First-principles data

* bond scission CH3OH(a) → CH2OH(a) + H(a) on Mo(321) with an ethylbenzene adlayer of 1.2 molecules/nm², 1.67 nm² cell, PhEt: ethylbenzene: harmonic transition-state theory on RPBE//rev-vdW-DF2 (remark: any barrier to entering the layer is left out) log10 of the reactive sticking probability at 300 °C, assuming no blocking by the layer -8.7
* reaction Rh(C2H4)2(Cp)* → Rh(C2H4)2* + (Cp)* on Rh(111) precovered with 1.3 (Cp) per nm², 1.57 nm² cell: harmonic transition-state theory on r2SCAN+rVV10//rev-vdW-DF2 (remark: the same calculation in rev-vdW-DF2 missed its lab check on clean surfaces' barriers; the path may rise further; any barrier to entering the layer is left out; only an estimate, as no saddle converged; the slab's lower magnetic state isn't used; may be too fast, as any rise to the separated fragments isn't counted) log10 of the reactive sticking probability at 300 °C, assuming no blocking by the layer 0.0
* dissociation of adsorbed N2H4 into adsorbed NH2NH and H on CH2CHCH2-precovered Ir(111) (2.9 CH2CHCH2 per nm²), 1.03 nm² cell: harmonic transition-state theory on optB88-vdW//rev-vdW-DF2 (remark: the same calculation in rev-vdW-DF2 missed its lab check on clean surfaces' barriers; any barrier to entering the layer is left out) log10 of the reactive sticking probability at 300 °C, assuming no blocking by the layer -0.9
* reaction C2H2* → 2 CH* on Si-terminated Mo3Si(110) precovered with 11.8 N per nm², 1.35 nm² cell: harmonic transition-state theory on r2SCAN+rVV10//rev-vdW-DF2 (remark: the same calculation in rev-vdW-DF2 missed its lab check on clean surfaces' barriers; the layer has a lower arrangement that the search missed; the surface itself rearranges; the layer rearranges into a lower form than its reference; may include a further rebuilding of the surface; any barrier to entering the layer is left out) log10 of the reactive sticking probability at 300 °C, assuming no blocking by the layer 0.0
* SiH3Cl* → SiH2Cl* + H* on the Si-terminated TaSi2(10-12) surface with 7.9 CH3O/nm² preadsorbed, 1.53 nm² cell: harmonic transition-state theory on rev-vdW-DF2 (remark: this method missed its lab check on clean surfaces' barriers; the layer has a lower arrangement that the search missed; the saddle has no imaginary mode on a rigid slab; the surface itself rearranges; the search may have missed a lower arrangement of the layer; may include a further rebuilding of the surface; any barrier to entering the layer is left out; the saddle is mainly another motion than the bond's breaking) log10 of the reactive sticking probability at 300 °C, assuming no blocking by the layer -4.3
* the reaction AlH3(N(CH3)3)* → AlH3* + N(CH3)3* on Al/Sc-terminated Al3Sc(111) precovered with 2.5 acac per nm², 2.03 nm² cell, acac: acetylacetonate: harmonic transition-state theory on RPBE//rev-vdW-DF2 (remark: the barrier may be too high, as the path starts above the reactants' lowest state; may be too fast, as any rise to the separated fragments isn't counted) log10 of the reactive sticking probability at 300 °C, assuming no blocking by the layer -14.6
* the reaction CH3OH* → CH3O* + H* on Ru(10-15) precovered with 2.4 Me-amd per nm², 1.69 nm² cell, Me-amd: N,N'-dimethylacetamidinate: harmonic transition-state theory on RPBE//rev-vdW-DF2 (remark: any barrier to entering the layer is left out) log10 of the reactive sticking probability at 300 °C, assuming no blocking by the layer -11.0
* SiHCl3* → SiHCl2* + Cl* on I-precovered, Si-terminated tetragonal MoSi2(112) (5.6 I/nm²), 1.24 nm² cell: harmonic transition-state theory on r2SCAN+rVV10//rev-vdW-DF2 (remark: the same calculation in rev-vdW-DF2 missed its lab check on clean surfaces' barriers; the barrier may be too high, as the path starts above the reactants' lowest state; the surface itself rearranges; the layer rearranges into a higher form than its reference, and a lower one may exist; the search may have missed a lower arrangement of the layer) log10 of the reactive sticking probability at 300 °C, assuming no blocking by the layer -18.0
* dissociation of adsorbed SiHCl3 into SiHCl2* and Cl* on Si-terminated WSi2(112) (tetragonal phase) bearing 4.8 CH3 per nm², 1.24 nm² cell: harmonic transition-state theory on RPBE//rev-vdW-DF2 (remark: the barrier may be too high, as the path starts above the reactants' lowest state; the layer rearranges into a higher form than its reference, and a lower one may exist) log10 of the reactive sticking probability at 300 °C, assuming no blocking by the layer -29.2
* Si3H8(ads) → SiH3SiHSiH3(ads) + H(ads) on Si-terminated IrSi(011), axes b < a < c, at an F precoverage of 5.1 nm⁻², 1.57 nm² cell: harmonic transition-state theory on r2SCAN+rVV10//rev-vdW-DF2 (remark: the same calculation in rev-vdW-DF2 missed its lab check on clean surfaces' barriers; any barrier to entering the layer is left out; the saddle is mainly another motion than the bond's breaking) log10 of the reactive sticking probability at 300 °C, assuming no blocking by the layer 0.0
* the reaction Co(iPr-amd)2* → Co(CH3CH(CH2)NC(CH3)NCH(CH3)CH3)(iPr-amd)* + H* on Co/Si-terminated CoSi(100) precovered with 3.8 I per nm², 1.56 nm² cell, iPr-amd: N,N'-diisopropylacetamidinate: harmonic transition-state theory on optB88-vdW//rev-vdW-DF2 (remark: the same calculation in rev-vdW-DF2 missed its lab check on clean surfaces' barriers; the barrier may be too high, as the path starts above the reactants' lowest state; the search may have missed a lower arrangement of the layer; any barrier to entering the layer is left out; may be too fast, as any rise to the separated fragments isn't counted) log10 of the reactive sticking probability at 300 °C, assuming no blocking by the layer 0.0
* the reaction Si2Cl6* → SiCl2SiCl3* + Cl* on Ni-terminated δ-Ni2Si(100) (axes b < a < c) precovered with 3.8 CO per nm², 1.05 nm² cell: harmonic transition-state theory on optB88-vdW//rev-vdW-DF2 (remark: the same calculation in rev-vdW-DF2 missed its lab check on clean surfaces' barriers; the layer rearranges into a higher form than its reference, and a lower one may exist; any barrier to entering the layer is left out; DFT didn't follow the whole path; may be too fast, as any rise to the separated fragments isn't counted) log10 of the reactive sticking probability at 300 °C, assuming no blocking by the layer -2.0